DFT results

Within HSEsol, the Co-Ni-Sn compound Co2NiSn [P4/mmm] is found to have a softest optical mode frequency at q = 0 (negative if unstable) of 127.8 cm⁻¹. the Nb-Pd-Ag compound NbPdAg [I4mm] was studied in PBEsol, where its softest optical mode frequency at q = 0 (negative if unstable) equals 142.1 cm⁻¹. the calcium iron lead oxide Ca3Fe2PbO9 [P-3m1] was studied in PET-OMat-S (machine-learned potential), where its softest optical mode frequency at q = 0 (negative if unstable) equals -197.3 cm⁻¹. tetrataenite (FeNi) (+2.25% uniaxial strain along [110]) was studied in MEAM (force field), where its softest optical mode frequency at q = 0 (negative if unstable) equals 154.1 cm⁻¹. rutile-type PdF2 [P42/mnm] was studied in PBEsol (remark: doubtful), where its softest optical mode frequency at q = 0 (negative if unstable) equals 63.11 cm⁻¹. the In-Mn-Au compound InMnAu2 [Fm-3m] was studied in SevenNet-l3i5 (machine-learned potential), where its softest optical mode frequency at q = 0 (negative if unstable) equals 51.96 cm⁻¹. Sn2GeSi5 [Cmm2] was studied in SevenNet-0 (machine-learned potential), where its softest optical mode frequency at q = 0 (negative if unstable) equals 81.07 cm⁻¹. Within PET-OMAD-S (machine-learned potential), Al2C5Hf3NY [P1] is found to have a softest optical mode frequency at q = 0 (negative if unstable) of 118.3 cm⁻¹. the strontium manganese zinc arsenide SrMnZnAs [P4/nmm] was studied in PBEsol, where its softest optical mode frequency at q = 0 (negative if unstable) equals 38.02 cm⁻¹. the Ba-Zn compound Ba2Zn3 [R-3m] was studied in MACE-MPA-0 (machine-learned potential), where its softest optical mode frequency at q = 0 (negative if unstable) equals 54.13 cm⁻¹. Within SevenNet-l3i5 (machine-learned potential), As2BIn2P [Imm2] is found to have a softest optical mode frequency at q = 0 (negative if unstable) of 44.89 cm⁻¹. Within LDA, tetragonal CHN (at 0.5 GPa) is found to have a softest optical mode frequency at q = 0 (negative if unstable) of 280.1 cm⁻¹. Within MACE-MPA-0 (machine-learned potential), the Hf-Nb-Cu compound Hf3NbCu4 [P4/mmm] is found to have a softest optical mode frequency at q = 0 (negative if unstable) of 56.67 cm⁻¹. the Pt-Mn compound PtMn8 [I4/mmm] was studied in PET-OMat-S (machine-learned potential), where its softest optical mode frequency at q = 0 (negative if unstable) equals 98.61 cm⁻¹. Within rVV10, C38H22 [P21/c] (at 1 GPa) is found to have a softest optical mode frequency at q = 0 (negative if unstable) of 35.77 cm⁻¹. CS2 [P42/mnm] (+0.75% biaxial strain in the (001) plane) was studied in LDA, where its softest optical mode frequency at q = 0 (negative if unstable) equals 45.37 cm⁻¹. Within MACE-MPA-0 (machine-learned potential), Pb2ScBiO6 [Fm-3m] is found to have a softest optical mode frequency at q = 0 (negative if unstable) of -181.7 cm⁻¹. La6InGa [P-6m2] was studied in PET-MAD-S 1.6 (machine-learned potential), where its softest optical mode frequency at q = 0 (negative if unstable) equals -43.85 cm⁻¹. Within MACE-MPA-0 (machine-learned potential), the calcium tantalum oxide Ca3TaO6 [C2/m] is found to have a softest optical mode frequency at q = 0 (negative if unstable) of -91.69 cm⁻¹. Within PBEsol, the molybdenum chromium platinum nitride Mo2CrPtN [P4/mmm] is found to have a softest optical mode frequency at q = 0 (negative if unstable) of -95.02 cm⁻¹. the hafnium niobium gallium carbide HfNbGaC [P-6m2] was studied in PET-OMat-S (machine-learned potential), where its softest optical mode frequency at q = 0 (negative if unstable) equals 62.24 cm⁻¹. BaSrCa4P2Bi2 [I4mm] was studied in PBEsol, where its softest optical mode frequency at q = 0 (negative if unstable) equals 15.39 cm⁻¹. Within PBEsol, TlTaF6 [R-3] is found to have a softest optical mode frequency at q = 0 (negative if unstable) of 34.41 cm⁻¹, a direction-averaged optical dielectric constant of 2.128, a static refractive index n(0) averaged over directions of 1.459 and a linear birefringence (e-ray index minus o-ray index) of 0.019. Sc2CoAl [P4/mmm] was studied in PBEsol, where its softest optical mode frequency at q = 0 (negative if unstable) equals 152.9 cm⁻¹.